First-principles data

- Cu₄Zn₄AsP₃ (space group P-43m): SevenNet-0 (machine-learned potential) volume 15.6 Å³ per atom